Computed values

LAK ΔSCF on r2SCAN geometries run on a-InGaZnO (In:Ga:Zn = 3:1:2), O atom (neighbours Ga at 2.00 Å (which has 4 O), Ga at 2.07 Å (5 O), Zn at 2.14 Å (4 O), In at 2.16 Å (5 O); 2.42 Å from the defect) at an O vacancy holding one H (charge +1; as H on metal; the missing O was bonded to 3 In and 1 Ga; nearest metals Ga at 1.9 Å, In at 2.2 Å, In at 2.3 Å, In at 2.7 Å and Zn at 3.0 Å) (remark: not checked against measurements; a learned potential made the glass; without the cell's charged background, about 0.2 eV higher per unit of positive charge) finished: O 1s binding energy relative to the average for oxygen in the defect-free film = 0.18 eV
HISS run on ordered Hf0.5Zr0.5O2 (space group Pc), Ag at the Hf position, net spin 2 μB at charge +1 and 1 μB at charge 0, in a metastable form at charge 0 (remark: the same atoms are lower as another defect) finished: ΔQ (+1/0) = 3.02 amu^½ Å, ΔR_max between charge states +1 and 0 = 0.15 Å
harmonic transition-state theory on optB88-vdW//rev-vdW-DF2 run on HCOOH* → CHOH* + O* on Cp-precovered Mo(321) (2.4 Cp/nm²), 1.67 nm² cell (remark: the same calculation in rev-vdW-DF2 missed its lab check on clean surfaces' barriers; the layer has a lower arrangement that the search missed) finished: log10 of the forward rate constant in s⁻¹ at 200 °C = 10.9, log10 of the forward rate constant in s⁻¹ at 300 °C = 11.3, log10 of the forward rate constant in s⁻¹ at 400 °C = 11.6, log10 of the reverse rate constant in s⁻¹ at 300 °C, per site at unit coverages = 0.8
LAK on r2SCAN geometries run on GaSb (F-43m) with 6.25% of the Sb atoms replaced by Te (1.1×10²¹ cm⁻³), periodic array of neutral dopants, at the undoped r2SCAN+rVV10 lattice, no spin-orbit coupling (remark: the same calculation in HSE06 missed its lab check; the sampled k-points may miss some valleys) finished: increase in the optical gap ΔEg,opt (undoped host, equal electron density in jellium) = 0.605 eV, optical effective mass of the undoped host with the same number of electrons added in a jellium background = 0.211 m_e, unscreened plasma frequency of the undoped host with the same number of electrons in a jellium background = 2.68 eV
DD-RSH-CAM run on rhombohedral BaTiO3 (space group R3m), Mo at the Ti position (remark: a charge may not be stable; less sure for a partly filled d or f shell; the carriers may be the host's own) finished: (-/2-) thermodynamic transition level above the valence band edge = 3.71 eV, (-/2-) thermodynamic transition level below the conduction band edge = 1.48 eV
DFT-HSE06 run on a Si dangling bond (backed by one Ge, one O and one Si) near the interface of HfO2/SiO2 on Si0.5Ge0.5(001) strained to Si, 0.4 Å into the Si0.5Ge0.5 from interface 4, the lower (001) face of Si0.5Ge0.5 against SiO2, total charge 0, reaction: Si-H + H2O → Si-OH + H2 (remark: one path at one site in one model; the products have a lower arrangement; not checked against measurements) finished: Ea,rev = 1.41 eV
harmonic transition-state theory on RPBE//rev-vdW-DF2 run on reaction Al(EtCp)Cl2* → Al(EtCp)Cl* + Cl* on Al-terminated NiAl(100) (remark: an adsorbate's ring lies on the surface, and has nearly left its metal) finished: log10 of the forward rate constant in s⁻¹ at 200 °C = 8.2, log10 of the forward rate constant in s⁻¹ at 300 °C = 8.9, log10 of the forward rate constant in s⁻¹ at 400 °C = 9.3, log10 of the reverse rate constant in s⁻¹ at 300 °C, per site at unit coverages = 10.3
LAK on r2SCAN geometries run on amorphous Ga-Zn oxide (Ga:Zn = 1:5), O atom (bonded to 1 Ga and 2 Zn at 1.81 to 1.98 Å), defect-free, quenched sample 6 (remark: such values missed their lab check; a learned potential made the glass) finished: oxygen-17 quadrupolar coupling C_Q = 3.71 MHz
HSE06 on r2SCAN geometries run on amorphous In-Zn-O with In:Zn = 1:2, O atom (bonded to 2 In and 2 Zn; 3.64 Å from the defect) at an O vacancy (charge +2; the missing O was bonded to 2 In and 2 Zn; nearest metals In at 2.2 Å, Zn at 2.2 Å, In at 2.3 Å, Zn at 2.8 Å and Zn at 3.4 Å) (remark: such values missed their lab check; a learned potential made the glass) finished: oxygen-17 quadrupolar coupling C_Q = 2.28 MHz
transition-state theory with Eckart tunneling on r2SCAN-D4//ωB97X-D3(BJ) run on gas-phase H/Cl exchange between tungstenocene dihydride and SiCl4, forming Cp2WHCl and SiHCl3 (remark: not checked against measurements) finished: log10 of the high-pressure-limit rate constant (cm³ molecule⁻¹ s⁻¹) at 100 °C = -35.5, log10 of the high-pressure-limit rate constant (cm³ molecule⁻¹ s⁻¹) at 200 °C = -31.2, log10 of the high-pressure-limit rate constant (cm³ molecule⁻¹ s⁻¹) at 300 °C = -28.4, log10 of the high-pressure-limit rate constant (cm³ molecule⁻¹ s⁻¹) at 400 °C = -26.4
RPBE//rev-vdW-DF2 run on Rh(CH2CHCH2)(CO)(a) → Rh(CH2CHCH2)(a) + CO(a) on the rhodium (100) surface (remark: this method puts whole depositions too far uphill) finished: energy of reaction with all species adsorbed separately = -0.15 eV
PBEsol on r2SCAN geometries run on La_i in amorphous HfSiO4, Fermi level at mid-gap (remark: not checked against measurements; a learned potential made the glass) finished: most stable charge state = 3 e
harmonic transition-state theory on rev-vdW-DF2 run on the reaction Ir(cod)(Cp)* → Ir(cyclo[CCH2CH2CHCHCH2CH2CH])(Cp)* + H* on Ir(211), cod: 1,5-cyclooctadiene (remark: this method missed its lab check on barriers; an adsorbate's ring lies on the surface, and has nearly left its metal; the barrier may be far too high, as the path may not begin at the reactant's lowest pose) finished: log10 of the forward rate constant in s⁻¹ at 200 °C = 3.0, log10 of the forward rate constant in s⁻¹ at 300 °C = 4.7, log10 of the forward rate constant in s⁻¹ at 400 °C = 6.0
HSE06 ΔSCF on r2SCAN+rVV10 geometries run on bare, unpassivated (-111) surface of the monoclinic polymorph of HfO2, C atom (in C2H6ClSi; bonded to 3 H and Si; one of 2 alike) of reacted SiMe2Cl2 (split into C2H6ClSi (on Hf and O) and Cl (on Hf)), coverage 0.76 per nm² (remark: not checked against measurements; other products may be lower) finished: core-level C 1s binding-energy shift (relative to C bonded to 3 H and Si in gaseous SiMe2Cl2) = -0.74 eV
DFT-HSE06 run on rutile MgF2 (space group P42/mnm), Be on Mg's site finished: 0–0 transition energy for electron capture starting from charge state +1 = 9.31 eV, lattice reorganization energy λ (e⁻ capture, initial q = +1) = 1.80 eV, mean phonon energy ħω for electron capture at q = +1 = 57 meV, lower limit on the Huang–Rhys factor for electron capture by a center of charge +1 = 31.5, classical NMP barrier (e⁻ capture, initial charge state +1) = 7.85 eV, emission maximum assuming radiative electron capture by a center of charge +1 = 7.52 eV
DFT-r2SCAN run on V_O + 2 H near the a-HfO2/a-Al2O3 interface, 0.1 Å into the amorphous Al2O3 from interface 1 (remark: one site in one model; includes a wider rearrangement of the stack; not checked against measurements) finished: binding energy of 2 H relative to free atoms (positive = bound), in charge state +1 before and after = 4.54 eV, binding energy of 2 H relative to free atoms (positive = bound), in charge state 0 before and after = 6.19 eV, total binding energy with respect to 2 isolated H atoms (positive = stable), Fermi level at the a-HfO2 conduction band edge = 6.19 eV
RPBE//r2SCAN+rVV10 run on β-Si3N4(0001) surface with 6.0 OH groups and 6.0 NH groups per nm², etch step (*N)SiF3 + HF(g) → *NH + SiF4(g) (HF breaking the last Si-N back bond, with a neighbouring group of the surface as the proton's relay; once the site has reacted with 2 HF), 1.50 nm² cell (remark: not checked against measurements; the surface is metastable, as it has a lower form) finished: E_ads of the reactant (negative if bound) = -0.30 eV, ΣE(isolated products) − ΣE(isolated reactants) = -1.00 eV, E(separated products) − E(separated reactants) at the best site found = -1.15 eV, reaction energy from separated reactants to adsorbed products = -0.86 eV
r2SCAN+rVV10 run on polar Pca2₁ phase of ZrO2 with 3.12 cat.% Mg and 3.12 cat.% Mo, stress-free, one quasi-random Zr30MgMoO64 cell, uniform polarization reversal through the tetragonal structure (remark: this method missed its lab check; real films switch at far lower fields) finished: forward-switching intrinsic Ec, from the steepest gradient of the energy–polarization path = 7.8 MV/cm, Ec (intrinsic, max. path slope, backward) = 7.6 MV/cm
r2SCAN with semicore states run on amorphous In-Ga-Zn oxide (In:Ga:Zn = 1:1:2), In atom (bonded to 6 O at 2.11 to 2.32 Å), defect-free, quenched sample 7 (remark: such values missed their lab check, which had only other elements; a learned potential made the glass) finished: C_Q(¹¹⁵In) = 208 MHz
DFT-r2SCAN run on layered hexagonal (held flat) ZnS with Cd on 41.7% of the cation sites, stress-free, one quasi-random Zn28Cd20S48 cell (remark: not checked against measurements) finished: energy relative to the wurtzite phase = 278.0 meV per formula unit
r2SCAN+rVV10 run on short-circuited TiN(111)/Hf0.5Zr0.5O2(001)/TiN(111) capacitor with a polar Pca2_1 film and N-terminated electrodes, 8 cation planes thick, ordered alloy, rock-salt TiN strained to fit the film, abrupt single-domain model, polarization counted from cubic fluorite, with 1 O added for each outermost cation at its top interface, polarized away from the top interface, planes counted from the interface that the polarization points away from (remark: not checked against measurements; an electrode reconstructed) finished: layer-averaged cation Bader charge (cation layer 1) = 2.66 e, layer-averaged cation Bader charge (cation layer 2) = 2.67 e, layer-averaged cation Bader charge (cation layer 3) = 2.67 e, layer-averaged cation Bader charge (cation layer 4) = 2.67 e, layer-averaged cation Bader charge (cation layer 5) = 2.67 e, layer-averaged cation Bader charge (cation layer 6) = 2.68 e
binary-encounter-Bethe (BEB) theory on G0W0 levels//ωB97X-D3(BJ) run on gaseous MoO2Cl2(OMe2), name: dichloro(dimethyl ether)dioxomolybdenum (remark: not checked against measurements) finished: Maxwellian-averaged ionization rate coefficient at an electron temperature of 2 eV = 2.8e-16 m³/s, Maxwellian-averaged ionization rate coefficient at an electron temperature of 3 eV = 3e-15 m³/s, Maxwellian-averaged ionization rate coefficient at an electron temperature of 5 eV = 2.3e-14 m³/s, Maxwellian-averaged ionization rate coefficient at an electron temperature of 10 eV = 1.3e-13 m³/s
LAK on r2SCAN geometries run on a-InGaZnO (In:Ga:Zn = 1:2:1), O atom (bonded to 2 In, 1 Ga and 1 Zn; 3.79 Å from the defect) at interstitial H (charge -1; as a hydroxyl; nearest metals In at 2.7 Å, In at 2.9 Å, Ga at 3.1 Å, Ga at 3.2 Å and In at 3.2 Å) (remark: such values missed their lab check; a learned potential made the glass; metals trap two of the electrons, and in HSE06 such forms are almost never as stable as charge +1; includes a lasting rearrangement of the glass) finished: oxygen-17 quadrupolar coupling C_Q = -0.70 MHz
rev-vdW-DF2//r2SCAN+rVV10 run on benzene adsorbed on Si(111), with one H on each top Si atom, coverage 0.87 per nm², intact (remark: not checked against measurements) finished: adsorption energy (negative if bound) = -0.33 eV